Boltzmann equation in PET-OMat, on a structure that the potential relaxed and DFT didn't run on Ba₇Ca₂Mn₅O₂₀ (C2), temperature: 300 finished: mean width of the phonons, as a share of their frequency, at 300 K by the Boltzmann equation in a learned potential = 9.18 %
Boltzmann equation in PET-OMat, on a structure that the potential relaxed and DFT didn't run on Mg₃MnO₄ (Pm3̄m), temperature: 300, grain: 20 finished: mean width of the phonons, as a share of their frequency, at 300 K by the Boltzmann equation in a learned potential = 1.91 %, share of the lattice thermal conductivity that is tunnelling between modes at 300 K by the Boltzmann equation in a learned potential = 3.24 %, share of the heat-carrying phonons' scattering that is by four-phonon collisions at 300 K by the Boltzmann equation in a learned potential = 10.1 %, free path beyond which half of the heat is carried at 300 K by the Boltzmann equation in a learned potential = 52.3 nm
Boltzmann equation in PET-MAD, on a structure that the potential relaxed and DFT didn't run on KBi (P2₁/c), temperature: 300 finished: mean width of the phonons, as a share of their frequency, at 300 K by the Boltzmann equation in a learned potential = 4.38 %
Boltzmann equation in PET-MAD, on a structure that the potential relaxed and DFT didn't run on PbInTeI (R3m), temperature: 300 finished: mean width of the phonons, as a share of their frequency, at 300 K by the Boltzmann equation in a learned potential = 7.40 %
Boltzmann equation in PET-MAD, on a structure that the potential relaxed and DFT didn't run on CsRb₇Mg₂Bi₄ (Immm), temperature: 300 finished: mean width of the phonons, as a share of their frequency, at 300 K by the Boltzmann equation in a learned potential = 11.92 %
Boltzmann equation in PET-MAD, on a structure that the potential relaxed and DFT didn't run on K₂BaZnI₆ (Cmc2₁), temperature: 300 finished: mean width of the phonons, as a share of their frequency, at 300 K by the Boltzmann equation in a learned potential = 6.53 %
Boltzmann equation in PET-MAD, on a structure that the potential relaxed and DFT didn't run on CaV2O6 (C2/c), temperature: 300 finished: mean width of the phonons, as a share of their frequency, at 300 K by the Boltzmann equation in a learned potential = 10.08 %
Boltzmann equation in PET-MAD, on a structure that the potential relaxed and DFT didn't run on BaSn5S6 (Pmn21), temperature: 300 finished: mean width of the phonons, as a share of their frequency, at 300 K by the Boltzmann equation in a learned potential = 19.77 %
Boltzmann equation in PET-MAD, on a structure that the potential relaxed and DFT didn't run on K₆Mg₃As₄S₁₂ (I4̄3d), temperature: 300 finished: mean width of the phonons, as a share of their frequency, at 300 K by the Boltzmann equation in a learned potential = 20.03 %
Boltzmann equation in PET-MAD, on a structure that the potential relaxed and DFT didn't run on Tl₃TaSe₄ (I4̄3m), temperature: 300 finished: mean width of the phonons, as a share of their frequency, at 300 K by the Boltzmann equation in a learned potential = 12.22 %
Boltzmann equation in PET-MAD, on a structure that the potential relaxed and DFT didn't run on AgSbSe2 (P-421m), temperature: 300 finished: mean width of the phonons, as a share of their frequency, at 300 K by the Boltzmann equation in a learned potential = 8.74 %
Boltzmann equation in PET-OMat, on a structure that the potential relaxed and DFT didn't run on Tl₃MnO₄ (P6₃), temperature: 300 finished: mean width of the phonons, as a share of their frequency, at 300 K by the Boltzmann equation in a learned potential = 9.02 %
Boltzmann equation in PET-OMat, on a structure that the potential relaxed and DFT didn't run on Cr2F5 (C2/c), temperature: 300 finished: mean width of the phonons, as a share of their frequency, at 300 K by the Boltzmann equation in a learned potential = 4.34 %, share of the lattice thermal conductivity that is tunnelling between modes at 300 K by the Boltzmann equation in a learned potential = 17.60 %, share of the heat-carrying phonons' scattering that is by four-phonon collisions at 300 K by the Boltzmann equation in a learned potential = 18.9 %, free path beyond which half of the heat is carried at 300 K by the Boltzmann equation in a learned potential = 3.9 nm
Boltzmann equation in PET-OMat, on a structure that the potential relaxed and DFT didn't run on KCaVO₄ (P1̄), temperature: 300 finished: mean width of the phonons, as a share of their frequency, at 300 K by the Boltzmann equation in a learned potential = 15.59 %
Boltzmann equation in PET-MAD, on a structure that the potential relaxed and DFT didn't run on Ba₂CaScN₃ (Cmce), temperature: 300 finished: mean width of the phonons, as a share of their frequency, at 300 K by the Boltzmann equation in a learned potential = 17.96 %
Boltzmann equation in PET-MAD, on a structure that the potential relaxed and DFT didn't run on Tl₃BaGaTe₄ (P4̄3n), temperature: 300 finished: mean width of the phonons, as a share of their frequency, at 300 K by the Boltzmann equation in a learned potential = 9.06 %